Computed values

1. tetragonal LaPtAs (space group I4_1md, #109), (1 1 0) facet, 4.5 Å film: TM E_vac − E_F 3.43 eV
2. tetragonal Ti3Ni5 (space group P4/mmm, #123), (1 1 0) facet, 4.3 Å film: r2SCAN+rVV10 E_vac − E_F 4.30 eV
3. L10 VPt, (1 1 0) facet, 9.4 Å film: BEEF-vdW E_vac − E_F 4.86 eV
4. MnAu2Ga (space group Fm-3m), (110) surface, 8.9 Å film: HSE06 E_vac − E_F 4.62 eV
5. monoclinic Ru4NiSi5 (space group C2/m, #12), (1 0 0) facet, 11.7 Å film: PBEsol E_vac − E_F 4.86 eV
6. orthorhombic Rb2NiAs2 (space group Cmcm, #63), (1 0 0) facet, 10.2 Å film: BEEF-vdW E_vac − E_F 2.95 eV
7. tetragonal NbNi (space group P4/mmm, #123), (1 1 0) facet, 5.7 Å film: r2SCAN E_vac − E_F 4.07 eV
8. monoclinic PtCu2Al (space group C2/m, #12), (0 1 0) facet, 5.5 Å film: PBEsol E_vac − E_F 4.56 eV
9. HfRhAs, (10-10)-oriented film, about 11 Å thick (on the ordered crystal's own axes), with Zr for the outermost Hf: rev-vdW-DF2 E_vac − E_F 3.61 eV
10. tetragonal Ca2BiAs (space group P4/mmm, #123), (1 1 0) facet, 10.0 Å film: r2SCAN E_vac − E_F 3.77 eV
11. rhombohedral Y3N2 (space group R-3m, #166), (11-20) facet, 5.2 Å film: PBEsol E_vac − E_F 2.74 eV
12. tetragonal Ta5Cu4Ge4 (space group I4/m, #87), (1 0 1) facet, 10.3 Å film: HSE06 E_vac − E_F 4.24 eV
13. MnTe2 (space group P-3m1), sheet, 2 layers: HSEsol (remark: doubtful: this k-mesh is coarse for a metal) E_vac − E_F 5.14 eV
14. NbMo3S4Se4 (space group Cm), sheet, 2 layers: LDA E_vac − E_F 5.85 eV
15. hexagonal ScAg3Zn2 (space group P6_3/mmc, #194), (10-10) facet, 11.6 Å film: optPBE-vdW E_vac − E_F 4.45 eV
16. rhombohedral Rh3Co4 (space group R3m, #160), (11-20) facet, 5.2 Å film: r2SCAN E_vac − E_F 4.39 eV
17. Cs4PtO4, (010) film, about 13 Å thick (on the ordered crystal's own axes): PBEsol E_vac − E_F 3.40 eV
18. tetragonal BaCoNiP2 (space group I-4m2, #119), (1 0 0) facet, 5.7 Å film: HSE06 E_vac − E_F 3.61 eV
19. CaZnPb (space group P63mc), (11-20) surface, 11.8 Å film: r2SCAN-L E_vac − E_F 3.60 eV
20. HfNb2N (space group P4/nmm), (100) surface, 8.1 Å film: PBEsol E_vac − E_F 3.61 eV
21. trigonal ScHfN (space group P3m1, #156), (11-20) facet, 8.0 Å film: HSE06 E_vac − E_F 3.26 eV
22. Y4Sc3 (space group I4/mmm), (101) surface, 13.6 Å film: HSE06 E_vac − E_F 3.15 eV
23. Mg5Cu (space group P-62m), (10-10) surface, 13.8 Å film: LDA E_vac − E_F 3.48 eV
24. tetragonal LaIrSbO (space group P4/nmm, #129), (1 0 0) facet, 8.4 Å film: HSE06 E_vac − E_F 3.56 eV
25. tetragonal YZrAs (space group P4/nmm, #129), (1 0 0) facet, 6.1 Å film: vdW-DF-cx E_vac − E_F 3.66 eV
26. trigonal Ag4CuIn (space group P3m1, #156), (11-20) facet, 7.3 Å film: r2SCAN E_vac − E_F 4.17 eV
27. tetragonal Ru2NiCu (space group P4/mmm, #123), (1 1 0) facet, 9.0 Å film: r2SCAN E_vac − E_F 4.81 eV
28. orthorhombic Ti3Ru (space group Immm, #71), (0 1 0) facet, 13.3 Å film: PBEsol E_vac − E_F 4.51 eV
29. monoclinic MnAu2Ag6 (space group C2/m, #12), (1 0 0) facet, 11.7 Å film: HSE06 E_vac − E_F 4.04 eV
30. trigonal Mo2Al (space group P-3m1, #164), (10-11) facet, 11.0 Å film: PBEsol E_vac − E_F 4.00 eV
31. cubic TaMn (space group Pm-3m, #221), (1 1 0) facet, 6.4 Å film: r2SCAN+SOC E_vac − E_F 4.70 eV
32. orthorhombic Mn2Pt6Ni (space group Fmmm, #69), (0 1 0) facet, 11.3 Å film: SOGGA (remark: not the ground state) E_vac − E_F 5.33 eV